Relaxed structures from a DFT study of these cases:
- C on O's site with added H near the interface of amorphous Al2O3 on amorphous In3GaZn2O8
- C on O's site near the interface of amorphous Al2O3 on amorphous In3GaZn2O8

They can include metastable forms and reference structures, such as a clean host or a free molecule. Learned potentials proposed many of the starting structures, and made any amorphous part.

A periodic cell (Al52CGa10HIn30O157Zn20, charge +2, net moment 1 μB), relaxed in r2SCAN:
271
Lattice="11 0 0 0 11 0 0 0 26.1985" pbc="T T T"
O 7.548 9.421 0.304
O 0.319 10.043 0.263
In 8.268 3.393 0.38
In 2.577 3.816 0.608
Zn 6.812 0.183 0.688
Zn 3.548 0.386 0.745
O 5.591 7.134 0.669
O 9.163 5.119 0.936
Ga 5.784 5.245 1.057
In 0.013 6.026 1.125
In 3.5 7.434 1.112
In 9.412 9.087 1.087
O 5.99 3.168 1.195
O 1.323 7.688 1.216
O 3.904 5.221 1.441
Zn 0.051 2.558 1.64
O 3.265 9.719 1.723
O 9.197 2.229 1.846
O 3.272 2.126 1.871
Zn 1.353 9.646 1.989
O 0.948 4.232 2.236
O 5.883 0.16 2.375
O 9.589 7.373 2.392
O 0.874 0.836 2.56
Zn 8.518 5.593 2.683
O 6.597 5.668 2.794
O 8.985 10.352 2.773
In 5.285 2.146 2.858
O 3.877 7.322 3.173
Ga 2.369 1.567 3.424
Zn 4.199 5.313 3.44
In 4.326 9.507 3.515
Ga 10.457 0.13 3.553
Zn 8.873 2.7 3.667
O 0.333 9.439 3.778
O 7.105 1.952 4.049
In 7.264 10.735 3.988
O 9.48 4.53 4.063
Ga 10.173 7.875 4.073
O 6.214 8.942 4.068
O 3.737 0.537 4.156
O 4.796 3.655 4.274
In 0.696 4.598 4.331
O 0.542 6.759 4.492
Zn 2.43 7.22 4.514
In 6.682 6.985 4.563
O 10.022 1.42 4.745
O 1.799 2.703 4.744
O 2.709 5.325 4.827
O 8.692 7.671 5.169
O 3.192 8.868 5.277
Zn 1.313 9.527 5.51
In 6.365 2.983 5.694
O 7.046 5.053 5.679
Zn 3.685 0.48 6.147
In 3.321 3.858 6.093
O 7.395 10.911 6.06
In 9.04 4.782 6.174
O 5.389 6.952 6.203
Zn 1.054 1.876 6.364
O 0.061 4.301 6.407
O 4.602 2.204 6.537
O 10.308 9.931 6.463
O 1.82 0.05 6.554
In 9.208 0.842 6.609
O 8.215 2.853 6.787
H 2.642 6.921 6.922
In 4.358 8.431 7.059
O 1.198 8.362 7.209
In 9.009 8.434 7.228
Zn 6.036 5.55 7.337
Zn 0.445 5.824 7.479
O 9.519 6.359 7.622
C 1.79 7.226 7.577
O 4.537 10.429 7.554
O 2.161 2.947 7.652
O 10.923 1.255 7.855
O 4.373 4.664 7.97
Ga 0.574 10.32 7.989
In 6.54 10.791 8.079
O 7.168 8.676 8.205
O 8.408 0.617 8.554
In 4.039 2.562 8.664
O 6.006 1.77 8.845
In 7.844 2.775 8.939
O 6.983 4.854 8.914
O 10.07 9.334 9.029
O 4.116 8.123 9.125
In 0.484 2.9 9.155
Zn 8.761 5.636 9.33
O 9.598 3.856 9.518
O 1.646 10.002 9.504
Zn 2.361 7.252 9.581
In 3.818 10.133 9.794
O 3.293 1.159 10.022
In 5.007 5.165 10.039
O 5.975 10.314 10.206
In 9.315 0.089 10.333
In 6.818 8.36 10.289
O 1.926 3.708 10.383
O 8.719 7.208 10.497
Ga 10.367 8.16 10.452
O 10.808 1.474 10.626
Zn 1.476 0.48 10.734
O 4.73 3.243 10.685
O 0.721 6.983 10.669
Zn 5.966 1.563 10.893
O 7.958 1.706 10.944
O 3.334 6.216 10.968
O 6.12 6.533 11.125
Ga 3.109 2.7 11.56
O 9.947 9.554 11.671
In 9.331 2.871 11.944
In 1.538 5.281 11.861
O 3.66 9.499 11.925
Zn 8.043 6.299 12.174
In 4.504 7.474 12.213
O 2.144 1.279 12.351
O 10.86 4.092 12.421
O 6.292 8.67 12.52
O 7.986 4.464 12.573
O 5.238 1.263 12.67
O 2.961 4.032 12.837
Zn 5.421 10.38 12.768
O 10.048 1.374 13.357
Ga 9.948 8.95 13.407
O 8.683 7.567 13.519
Ga 0.877 1.405 13.641
In 2.457 9.409 13.633
O 0.638 8.313 13.765
O 3.49 7.516 13.963
O 1.015 5.621 14.082
Ga 5.876 2.059 14.18
O 5.697 3.901 14.22
Al 10.997 4.221 14.165
Al 7.543 4.186 14.27
O 7.699 2.379 14.444
Zn 3.861 4.489 14.367
In 7.106 8.5 14.551
O 6.267 10.403 14.635
O 1.31 10.886 14.566
O 0.935 2.857 14.752
O 9.391 9.909 14.882
O 9.455 4.488 15.003
Al 0.754 7.049 14.997
In 9.138 1.065 15.249
O 7.283 5.675 15.34
O 3.078 9.354 15.698
Al 3.663 7.617 15.839
O 5.223 1.557 15.893
O 4.05 5.749 15.892
O 10.202 7.222 15.879
O 5.624 7.66 15.914
Al 8.962 5.941 15.957
O 1.946 6.892 16.246
Al 6.1 0.037 16.256
O 2.995 3.509 16.29
Al 1.825 10.481 16.261
Al 5.773 5.824 16.375
Al 9.747 8.924 16.358
Al 1.227 2.625 16.521
O 8.06 8.431 16.624
O 10.384 2.037 16.717
Al 2.376 5.179 16.686
O 7.777 0.375 16.775
O 2.052 1.107 16.857
Al 4.526 2.845 16.939
O 0.289 9.681 16.935
O 0.628 4.306 17.046
O 5.727 4.152 17.206
Al 9.765 3.558 17.411
O 5.482 9.831 17.387
O 8.87 5.132 17.532
Al 6.518 8.256 17.484
O 8.023 2.854 17.833
O 3.874 7.731 17.867
O 6.599 6.39 17.958
Al 7.245 4.426 18.112
O 2.583 10.228 18.208
Al 7.88 1.195 18.337
Al 4.083 9.386 18.349
O 4.189 1.998 18.43
O 2.539 5.287 18.442
Al 2.526 1.106 18.684
Al 0.823 9.587 18.664
O 1.406 2.549 18.774
Al 2.704 6.948 18.934
Al 1.094 4.358 19.066
O 6.444 0.588 19.191
O 10.173 3.473 19.202
O 1.315 7.977 19.174
O 6.794 8.542 19.248
O 10.128 9.066 19.259
O 9.298 0.848 19.351
O 0.766 0.178 19.54
Al 10.858 1.823 19.506
O 0.022 5.729 19.482
Al 7.186 6.809 19.681
Al 5.036 1.541 19.946
O 7.464 4.731 19.871
Al 10.643 7.421 19.919
Al 9.404 5.027 19.967
O 8.896 6.799 20.036
O 4.506 9.365 20.154
Al 6.351 9.994 20.294
Al 9.44 10.321 20.252
O 3.318 0.879 20.39
O 3.408 6.781 20.545
O 5.851 2.848 20.942
O 1.843 4.278 20.869
O 5.91 6.405 20.877
O 7.94 10.189 21.086
O 0.413 1.872 21.252
Al 6.095 4.651 21.298
Al 4.791 7.77 21.298
Al 0.916 0.16 21.42
O 5.526 0.37 21.411
Al 3.757 10.491 21.477
Al 2.915 5.484 21.62
O 0.113 7.42 21.643
O 2.051 9.812 21.567
O 9.758 4.64 21.669
O 10.38 10.373 21.728
Al 1.372 3.056 22.041
O 6.121 8.784 22.007
O 4.336 4.583 22.217
Al 6.424 1.708 22.254
Al 1.673 8.122 22.393
Al 0.089 5.724 22.532
O 8.111 2.183 22.648
O 3.588 8.228 22.608
Al 7.539 9.526 22.664
O 7.142 4.793 22.823
O 1.862 6.27 22.794
Al 8.725 3.926 22.907
O 2.743 2.368 22.99
O 0.618 3.986 23.276
O 3.918 10.875 23.31
Al 10.446 9.984 23.427
O 0.934 0.393 23.456
Al 4.103 3.382 23.498
O 8.969 8.864 23.492
O 7.023 0.015 23.629
O 5.556 2.369 23.682
Al 2.578 0.826 23.875
O 9.949 5.874 23.89
O 0.725 8.783 23.891
Al 8.407 1.328 24.217
Al 6.537 5.701 24.241
O 4.996 6.408 24.164
Al 4.114 7.867 24.227
Al 5.358 10.759 24.331
Al 9.252 7.345 24.423
O 9.767 0.255 24.603
O 9.264 3.32 24.55
Al 10.986 3.842 24.878
O 7.554 7.055 24.856
O 5.35 9.067 24.856
O 3.982 3.393 25.286
Al 0.444 0.62 25.382
O 2.792 8.019 25.387
O 2.26 0.65 25.565
Al 5.651 2.606 25.589
O 6.56 4.523 25.574
Al 1.014 8.412 25.639
O 7.415 1.721 25.658
O 5.123 0.754 25.803
O 1.029 4.914 25.848
Al 6.533 8.156 25.824
O 0.318 2.343 25.889
O 10.256 7.721 25.851

A periodic cell (Al52CGa10HIn30O157Zn20, charge -1), relaxed in r2SCAN:
271
Lattice="11 0 0 0 11 0 0 0 26.1985" pbc="T T T"
O 0.345 10.073 0.216
O 7.553 9.472 0.252
In 8.228 3.501 0.431
In 2.541 3.729 0.629
O 5.539 7.152 0.601
Zn 6.933 0.243 0.784
Zn 3.598 0.337 0.76
O 9.216 5.191 0.956
Ga 5.725 5.262 1.036
In 3.462 7.432 1.1
In 9.404 9.119 1.117
O 5.981 3.169 1.157
O 1.311 7.719 1.155
O 3.85 5.194 1.387
In 0.088 6.01 1.427
Zn 0.038 2.387 1.64
O 9.169 2.222 1.741
O 3.273 9.661 1.705
O 3.293 2.036 1.882
Zn 1.34 9.691 1.99
O 1.014 3.973 2.244
O 5.878 0.114 2.397
O 9.443 7.479 2.413
O 0.864 0.778 2.596
O 8.895 10.52 2.634
O 6.519 5.615 2.738
Zn 8.448 5.72 2.682
In 5.342 2.095 2.824
O 3.974 7.21 3.144
Zn 4.151 5.144 3.392
Ga 2.374 1.524 3.454
In 4.322 9.46 3.517
Ga 10.365 0.061 3.599
Zn 8.873 2.687 3.584
O 0.569 6.496 3.618
O 0.261 9.406 3.656
O 9.405 4.495 3.947
O 7.173 1.931 3.996
Ga 10.18 7.707 4.138
O 6.203 8.902 4.092
O 3.661 0.42 4.211
O 4.728 3.499 4.221
In 7.272 10.689 4.173
In 0.621 4.42 4.297
Zn 2.345 7.091 4.297
In 6.411 6.877 4.565
O 10.106 1.489 4.714
O 1.784 2.586 4.835
O 2.66 5.244 4.757
O 8.517 7.091 5.017
O 3.014 8.737 5.087
Zn 1.206 9.314 5.452
O 8.836 10.156 5.625
In 6.28 2.771 5.721
O 6.799 4.901 5.697
O 10.799 8.065 5.91
O 6.296 0.463 6.003
In 8.904 4.996 6.013
Zn 4.215 0.378 6.086
In 3.159 3.915 6.181
O 10.979 4.683 6.262
Zn 1.237 1.575 6.401
O 5.412 7.107 6.389
In 9.171 1.012 6.551
O 4.38 2.28 6.595
O 1.605 10.658 6.702
O 8.225 2.917 6.77
In 8.878 8.398 6.921
Zn 0.417 6.451 7.059
In 3.78 8.171 7.094
Zn 5.935 5.537 7.353
O 9.37 6.416 7.631
O 4.341 10.171 7.646
O 1.998 2.904 7.689
O 10.889 1.165 7.833
H 2.75 5.99 7.805
C 2.17 6.923 7.751
In 6.408 10.774 8.044
O 4.304 4.63 8.058
O 7.306 8.853 8.224
Ga 0.657 10.398 8.26
O 8.314 0.658 8.431
In 3.945 2.574 8.703
O 5.923 1.801 8.801
O 10.166 9.339 8.79
In 7.742 2.833 8.886
O 6.904 4.868 8.957
In 0.405 2.947 9.124
Zn 8.713 5.646 9.267
O 9.525 3.837 9.616
Zn 2.09 7.189 9.651
O 4.602 8.116 9.741
O 1.677 9.895 9.709
In 3.863 10.103 9.839
O 3.231 1.128 10.017
In 4.93 5.208 10.093
In 9.182 0.118 10.224
In 6.677 8.346 10.199
Ga 10.232 8.165 10.313
O 6.03 10.48 10.255
O 1.848 3.686 10.421
O 8.595 7.238 10.441
O 10.776 1.412 10.55
O 4.671 3.247 10.717
Zn 1.472 0.494 10.81
O 0.524 7.006 10.822
Zn 5.921 1.528 10.854
O 7.919 1.741 10.899
O 3.185 6.215 11.019
O 6.091 6.41 11.32
O 9.83 9.571 11.544
Ga 3.068 2.742 11.588
In 9.322 2.899 11.859
In 1.454 5.28 11.888
O 3.635 9.664 12.015
Zn 7.933 6.308 12.135
In 4.423 7.591 12.052
O 2.132 1.327 12.398
O 10.877 4.003 12.487
O 6.258 8.713 12.49
O 5.245 1.319 12.695
O 8.084 4.485 12.663
Zn 5.428 10.434 12.752
O 2.906 4.052 12.888
Ga 9.9 8.957 13.299
O 10.034 1.41 13.355
O 8.661 7.569 13.495
Ga 0.856 1.454 13.667
In 2.429 9.446 13.653
O 0.595 8.37 13.762
O 3.498 7.557 13.923
O 0.921 5.649 14.077
Ga 5.871 2.093 14.199
O 5.718 3.941 14.248
Al 10.966 4.213 14.219
Al 7.559 4.193 14.314
Zn 3.93 4.636 14.267
O 7.687 2.396 14.518
In 7.059 8.508 14.481
O 6.277 10.431 14.645
O 1.289 10.93 14.597
O 0.931 2.876 14.81
O 9.387 9.925 14.815
Al 0.73 7.088 14.973
In 9.154 1.073 15.242
O 9.476 4.455 15.177
O 7.298 5.685 15.379
O 3.058 9.375 15.716
Al 3.656 7.638 15.787
O 5.232 1.584 15.923
O 4.051 5.768 15.872
O 10.202 7.25 15.888
O 5.619 7.679 15.901
Al 8.952 5.994 16.017
O 1.945 6.907 16.203
Al 6.12 0.064 16.26
Al 9.738 8.962 16.296
Al 1.811 10.51 16.272
O 2.983 3.527 16.351
Al 5.767 5.848 16.381
Al 1.247 2.648 16.572
O 8.062 8.44 16.595
O 10.393 2.042 16.749
Al 2.377 5.202 16.676
O 7.803 0.38 16.782
O 2.069 1.123 16.884
O 0.264 9.718 16.939
Al 4.518 2.87 16.959
O 0.625 4.344 17.052
O 5.71 4.188 17.231
Al 9.768 3.614 17.336
O 5.48 9.853 17.376
Al 6.524 8.286 17.461
O 8.87 5.194 17.602
O 8.021 2.895 17.793
O 3.866 7.748 17.858
O 6.589 6.426 17.956
Al 7.239 4.454 18.12
O 2.576 10.246 18.226
Al 7.894 1.239 18.323
Al 4.078 9.403 18.332
O 2.529 5.328 18.437
O 4.196 2.028 18.459
Al 2.53 1.131 18.71
Al 0.812 9.63 18.672
O 1.417 2.591 18.765
Al 2.696 6.984 18.933
Al 1.075 4.4 19.052
O 6.453 0.627 19.165
O 10.179 3.515 19.16
O 1.304 8.012 19.158
O 6.801 8.577 19.226
O 10.129 9.116 19.283
O 9.298 0.902 19.357
O 0.015 5.782 19.45
O 0.767 0.229 19.541
Al 10.858 1.873 19.494
Al 7.178 6.845 19.677
O 7.458 4.756 19.871
Al 9.402 5.061 19.919
Al 10.632 7.462 19.91
Al 5.055 1.57 19.97
O 8.887 6.836 20.029
O 4.505 9.388 20.134
Al 6.351 10.025 20.275
Al 9.446 10.38 20.262
O 3.314 0.91 20.409
O 3.397 6.813 20.545
O 1.807 4.331 20.883
O 5.899 6.426 20.859
O 5.886 2.86 20.967
O 7.938 10.235 21.069
O 0.41 1.93 21.245
Al 6.108 4.668 21.307
Al 4.791 7.796 21.294
Al 0.924 0.218 21.448
O 5.535 0.392 21.381
O 2.042 9.842 21.538
Al 3.759 10.506 21.476
O 9.796 4.666 21.615
Al 2.907 5.518 21.626
O 0.109 7.462 21.627
O 10.379 10.436 21.737
O 6.133 8.81 21.968
Al 1.335 3.119 22.072
O 4.329 4.599 22.19
Al 6.48 1.698 22.3
Al 1.665 8.175 22.389
Al 0.068 5.777 22.513
O 3.588 8.291 22.587
O 8.144 2.299 22.678
Al 7.52 9.591 22.654
O 7.148 4.869 22.822
O 1.847 6.318 22.791
O 2.731 2.436 22.989
Al 8.785 4.104 22.959
O 0.592 4.055 23.323
O 3.944 10.927 23.289
O 0.985 0.443 23.421
Al 10.415 10.013 23.43
Al 4.113 3.42 23.5
O 8.941 8.912 23.473
O 6.988 0.094 23.558
O 5.558 2.406 23.677
O 9.785 5.903 23.769
Al 2.618 0.884 23.87
O 0.712 8.825 23.864
O 4.958 6.431 24.071
Al 6.508 5.76 24.236
Al 4.101 7.902 24.214
Al 8.531 1.532 24.258
Al 5.375 10.798 24.34
Al 9.204 7.391 24.429
O 9.805 0.331 24.57
O 9.303 3.361 24.59
O 7.507 7.115 24.842
O 5.347 9.096 24.819
Al 0.029 3.859 24.963
O 3.973 3.388 25.282
O 2.773 8.035 25.345
Al 0.505 0.609 25.366
O 2.322 0.639 25.548
O 7.437 1.784 25.646
Al 5.654 2.591 25.587
O 6.546 4.588 25.566
Al 0.979 8.412 25.632
O 5.158 0.766 25.812
O 10.219 7.791 25.806
Al 6.515 8.216 25.835
O 0.413 2.334 25.865
O 0.993 4.959 25.952

A periodic cell (Al52CGa10HIn30O157Zn20, charge -1), relaxed in r2SCAN:
271
Lattice="11 0 0 0 11 0 0 0 26.1985" pbc="T T T"
O 7.532 9.477 0.218
O 0.317 10.062 0.189
In 8.214 3.521 0.381
In 2.516 3.732 0.634
O 5.531 7.152 0.606
Zn 3.579 0.331 0.748
Zn 6.951 0.243 0.822
O 9.171 5.203 0.98
Ga 5.697 5.254 1.033
In 3.452 7.45 1.09
O 1.298 7.726 1.14
In 9.38 9.113 1.073
O 5.931 3.174 1.153
O 3.817 5.215 1.379
In 0.043 6.034 1.398
Zn 0.006 2.387 1.62
O 9.135 2.228 1.685
O 3.243 9.675 1.714
O 3.253 2.022 1.89
Zn 1.306 9.683 1.97
O 0.99 3.951 2.249
O 5.843 0.104 2.407
O 9.396 7.496 2.391
O 0.827 0.754 2.543
O 8.822 10.525 2.559
Zn 8.399 5.74 2.697
In 5.283 2.091 2.811
O 6.461 5.614 2.756
O 3.927 7.25 3.148
Ga 2.305 1.481 3.439
Zn 4.13 5.22 3.382
Ga 10.294 0.062 3.528
Zn 8.809 2.724 3.51
In 4.283 9.488 3.529
O 0.523 6.501 3.566
O 0.21 9.422 3.629
O 7.105 1.971 3.948
O 9.359 4.508 3.966
Ga 10.137 7.72 4.114
O 6.151 8.923 4.133
O 3.647 0.462 4.249
O 4.658 3.53 4.199
Zn 2.265 7.135 4.249
In 7.261 10.695 4.175
In 0.57 4.431 4.279
O 9.993 1.511 4.566
In 6.391 6.903 4.584
O 1.691 2.499 4.847
O 2.619 5.286 4.768
O 8.486 7.108 4.996
O 2.9 8.793 5.069
Zn 1.105 9.442 5.454
O 8.857 10.169 5.585
In 6.346 2.858 5.686
O 6.755 4.99 5.733
In 3.156 3.692 5.883
O 10.778 8.048 5.864
O 6.337 0.467 5.996
In 8.906 5.039 6.036
Zn 4.332 0.433 6.087
O 0.015 4.833 6.231
O 5.339 7.136 6.396
In 9.242 1.063 6.48
Zn 1.265 1.533 6.637
O 4.534 2.367 6.629
O 8.185 2.98 6.735
In 8.914 8.423 6.939
O 1.148 10.633 6.921
Zn 0.538 6.486 7.025
In 3.737 8.213 7.046
Zn 5.997 5.683 7.43
O 10.681 2.015 7.554
O 9.288 6.422 7.645
O 4.338 10.215 7.644
O 2.191 2.982 7.666
C 1.893 7.569 7.92
In 6.454 10.782 8.044
H 3.391 5.38 8.227
O 8.404 0.606 8.349
O 4.233 4.893 8.273
O 7.338 8.854 8.251
Ga 1.062 9.324 8.295
In 4.014 2.595 8.714
O 6.004 1.835 8.798
In 7.867 2.789 8.861
O 10.228 9.199 8.911
O 6.844 4.878 8.985
In 0.42 3.106 9.102
Zn 8.675 5.662 9.295
O 9.491 3.912 9.716
Zn 2.24 7.098 9.746
O 4.722 8.086 9.87
O 1.809 9.79 9.936
In 3.929 10.09 9.913
O 3.275 1.138 10.004
In 9.387 0.04 10.08
O 6.052 10.508 10.226
In 5.087 5.175 10.331
In 6.77 8.408 10.28
O 10.833 1.46 10.441
O 1.895 3.724 10.402
Ga 10.251 8.056 10.435
O 8.582 7.197 10.529
Zn 1.479 0.515 10.679
O 4.712 3.203 10.714
O 8.031 1.647 10.834
O 0.544 6.865 10.848
Zn 6.037 1.498 10.854
O 3.256 6.189 11.101
Ga 3.088 2.687 11.562
O 6.146 6.364 11.583
O 9.875 9.533 11.58
In 9.367 2.847 11.842
In 1.488 5.238 11.948
In 4.501 7.62 12.118
O 3.754 9.69 12.106
Zn 8.014 6.26 12.237
O 2.121 1.293 12.347
O 10.923 3.933 12.528
O 6.378 8.769 12.492
O 5.333 1.336 12.695
O 8.155 4.423 12.718
Zn 5.491 10.456 12.822
O 2.957 3.989 12.885
Ga 9.943 8.96 13.335
O 10.055 1.363 13.355
Ga 0.88 1.437 13.643
O 8.732 7.54 13.564
In 2.453 9.442 13.655
O 0.631 8.347 13.786
O 3.51 7.546 13.941
O 0.944 5.61 14.121
Ga 5.913 2.082 14.226
O 5.756 3.926 14.275
Al 10.981 4.174 14.257
Zn 3.955 4.592 14.279
Al 7.597 4.16 14.36
In 7.12 8.504 14.503
O 7.722 2.372 14.581
O 1.313 10.92 14.596
O 6.313 10.414 14.682
O 0.949 2.832 14.826
O 9.405 9.9 14.854
Al 0.76 7.067 14.996
In 9.198 1.046 15.26
O 9.512 4.424 15.263
O 7.334 5.661 15.406
O 3.088 9.367 15.728
Al 3.681 7.629 15.794
O 5.255 1.566 15.94
O 4.074 5.753 15.869
O 10.247 7.233 15.933
O 5.649 7.664 15.9
Al 8.972 6.004 16.062
O 1.977 6.898 16.223
Al 6.149 0.054 16.289
O 3.008 3.512 16.345
Al 9.768 8.94 16.334
Al 1.836 10.499 16.269
Al 5.787 5.831 16.381
Al 1.272 2.627 16.586
O 8.096 8.389 16.62
Al 2.403 5.186 16.676
O 7.835 0.354 16.805
O 10.418 2.021 16.777
O 2.1 1.106 16.889
O 0.294 9.711 16.944
Al 4.535 2.856 16.967
O 0.655 4.332 17.049
O 5.723 4.174 17.24
Al 9.783 3.615 17.307
O 5.505 9.835 17.389
Al 6.539 8.264 17.47
O 8.887 5.195 17.645
O 8.036 2.89 17.787
O 3.892 7.733 17.863
O 6.595 6.41 17.965
Al 7.248 4.443 18.129
O 2.597 10.233 18.24
Al 7.909 1.238 18.329
Al 4.095 9.388 18.333
O 2.551 5.311 18.439
O 4.206 2.017 18.464
Al 2.545 1.115 18.714
Al 0.836 9.621 18.674
O 1.437 2.579 18.758
Al 2.708 6.97 18.926
Al 1.086 4.389 19.042
O 10.199 3.508 19.144
O 6.463 0.625 19.167
O 1.319 8.002 19.159
O 6.812 8.563 19.236
O 10.139 9.107 19.267
O 9.306 0.896 19.364
O 0.032 5.776 19.444
O 0.779 0.223 19.532
Al 10.867 1.865 19.473
Al 7.186 6.831 19.685
O 7.459 4.745 19.88
Al 9.414 5.052 19.893
Al 10.641 7.452 19.9
Al 5.06 1.561 19.972
O 8.898 6.826 20.025
O 4.517 9.38 20.137
Al 6.359 10.018 20.273
Al 9.448 10.366 20.253
O 3.322 0.902 20.415
O 3.404 6.805 20.542
O 1.812 4.322 20.877
O 5.904 6.42 20.866
O 5.878 2.856 20.969
O 7.944 10.224 21.068
O 0.412 1.921 21.232
Al 6.107 4.661 21.305
Al 4.796 7.79 21.291
Al 0.925 0.212 21.434
O 5.544 0.384 21.384
O 2.042 9.837 21.532
Al 3.763 10.494 21.477
O 9.797 4.654 21.598
Al 2.907 5.511 21.62
O 0.108 7.456 21.618
O 10.385 10.422 21.723
O 6.133 8.803 21.978
Al 1.332 3.111 22.061
O 4.326 4.594 22.196
Al 6.468 1.701 22.298
Al 1.662 8.168 22.377
Al 0.064 5.769 22.495
O 3.585 8.288 22.577
O 8.132 2.293 22.675
Al 7.52 9.588 22.655
O 7.144 4.86 22.822
O 1.845 6.311 22.783
Al 8.783 4.097 22.945
O 2.722 2.425 22.985
O 0.591 4.049 23.313
O 3.943 10.921 23.288
O 0.974 0.433 23.414
Al 10.416 10.011 23.418
Al 4.099 3.413 23.5
O 8.942 8.908 23.468
O 6.994 0.092 23.568
O 5.543 2.397 23.68
O 9.777 5.894 23.749
Al 2.609 0.871 23.862
O 0.707 8.816 23.851
O 4.95 6.429 24.075
Al 8.492 1.5 24.25
Al 6.499 5.756 24.228
Al 4.092 7.901 24.204
Al 5.372 10.795 24.345
Al 9.197 7.381 24.41
O 9.791 0.327 24.557
O 9.294 3.362 24.583
O 7.5 7.11 24.832
O 5.332 9.091 24.814
Al 0.022 3.848 24.947
O 3.949 3.382 25.284
O 2.765 8.037 25.336
Al 0.491 0.605 25.352
O 2.306 0.62 25.538
O 7.412 1.784 25.644
Al 5.628 2.576 25.592
O 6.529 4.591 25.565
Al 0.97 8.408 25.614
O 5.141 0.759 25.817
O 10.215 7.762 25.792
Al 6.5 8.209 25.822
O 0.413 2.33 25.851
O 0.96 4.955 25.955
